formula  space group  case  theory  remark  γ_surf [J m-2]
CoNi4Al5  P4/mmm  (110) surface, 8.0 Å film  r²SCAN  doubtful: it includes the strain energy of another functional's geometry  1.9
trigonal HgMgSe2(11-20) surface  P3m1  d_slab = 8.5 Å  LDA  -  0.4